Calculated properties

transition-state theory on rev-vdW-DF2//r2SCAN+rVV10 predicts that the reaction LaCp3 → LaCp3* (between the inhibitors; LaCp3 = tris(cyclopentadienyl)lanthanum) at a full inhibitor layer of (dimethylamino)trimethylsilane (bound by SiMe3(NMe2) → SiC5H14N* + ½ H2; 2.0 per nm²) on clean W(110) (surface cell area 1.48 nm², p = 10 Pa) (remark: not checked against measurements; from a constrained structure, not a true saddle; may include the layer's own decomposition; the inhibitors move aside, over an unknown barrier; the top is only an upper limit; the top may be a constrained point on the way into the layer; with estimated vibrations) has an Arrhenius activation energy Ea with the adsorbed state as initial state, T = 250 °C of 0.52 eV. rev-vdW-DF2//r2SCAN+rVV10 gives the reaction Mn(EtCp)2 → C14H17Mn* + H* (by C-H scission, on the surface's metal atoms; Mn(EtCp)2 = bis(ethylcyclopentadienyl)manganese) on bare TiN(100) surface (1.16 nm² periodic slab model) (remark: not checked against measurements; the gas's spin state is unsure; the product is barely a minimum) a reaction energy from the separated reactants to the adsorbed products of -2.04 eV. rev-vdW-DF2//r2SCAN+rVV10 gives the reaction O-H* + Hf(OiPr)4 → O-Hf(OiPr)3* + iPrOH (Hf(OiPr)4 = tetraisopropoxohafnium) at a full inhibitor layer of bis(dimethylamino)dimethylsilane (bound by SiMe2(NMe2)2 + H* → SiC4H12N* + C2H7N; 1.7 per nm²) on OH-terminated amorphous HfO2 (6.7 OH nm⁻²) (1.19 nm² periodic slab model) (remark: not checked against measurements; a surface atom is drawn up, over an unknown barrier; one patch of a glass that a learned potential made) a reaction energy from the separated reactants to the adsorbed products of -0.19 eV and a ΔEr for non-interacting reactants going to non-interacting products of 0.42 eV. transition-state theory on optB88-vdW//r2SCAN+rVV10 predicts that the reaction [C5H4N]* + HfCp2Me2 → Me* + [C5H4N]Hf(C5H5)2Me* (HfCp2Me2 = bis(cyclopentadienyl)dimethylhafnium) at a full inhibitor layer of pyridine (bound by pyridine → C5H4N* + ½ H2; 4.7 per nm²) on clean Cu(111) (surface cell area 1.48 nm², p = 10 Pa) (remark: not checked against measurements; from a constrained structure, not a true saddle; with estimated vibrations) has a log10 of the surface reaction rate constant relative to the adsorbed state, k in s⁻¹, T = 250 °C of -38.2. transition-state theory on optB88-vdW//r2SCAN+rVV10 gives the reaction Ru(EtCp)(dmpd) → C14H19Ru* + H* (by C-H scission; Ru(EtCp)(dmpd) = (2,4-dimethylpentadienyl)(ethylcyclopentadienyl)ruthenium) at a full inhibitor layer of ethanol (bound by EtOH → C2H5O* + ½ H2; 5.7 per nm²) on bare Ru(0001) (1.57 nm² cell, gas at 10 Pa) (remark: not checked against measurements; an unconfirmed saddle; the inhibitors move aside, over an unknown barrier; with estimated vibrations) an Arrhenius activation energy Ea with the adsorbed state as initial state, T = 250 °C of 1.65 eV, a log10 of the surface reaction rate constant relative to the adsorbed state, k in s⁻¹, T = 250 °C of -1.9, a log kb (base 10, backward reaction, s⁻¹) at 250 °C of 9.2 and a log10 of the reactive sticking coefficient at 250 °C of -14.4. transition-state theory on r2SCAN+rVV10 gives the reaction Mo(PhEt)2 → C16H19Mo* + H* (by C-H scission; Mo(PhEt)2 = bis(ethylbenzene)molybdenum) at a full inhibitor layer of butylphosphonic acid (bound by BuPO3H2 → PC4H10O3* + ½ H2; 5.9 per nm²), less one molecule per cell, on clean Mo(110) (surface cell area 1.54 nm², p = 10 Pa) (remark: not checked against measurements; a structure isn't fully relaxed; from a constrained structure, not a true saddle; the reference layer relaxed to a lower form; with estimated vibrations) a log10 of the surface reaction rate constant relative to the adsorbed state, k in s⁻¹, T = 250 °C of -32.3. transition-state theory on optB88-vdW//r2SCAN+rVV10 gives the reaction O-[C4H12NSi]* + HfCl4 → O-HfCl3* + [C4H12NSi]Cl at a full inhibitor layer of bis(dimethylamino)dimethylsilane (bound by SiMe2(NMe2)2 + H* → SiC4H12N* + C2H7N; 2.1 per nm²) on OH-terminated amorphous SiO2 (4.1 OH nm⁻²) (surface cell area 1.45 nm², p = 10 Pa) (remark: not checked against measurements; from a constrained structure, not a true saddle; one patch of a glass that a learned potential made; other bonds change too; the slab has a lower form; with estimated vibrations) a log10(net TOF / s⁻¹) at 350 °C, without competing reactions of -2.7.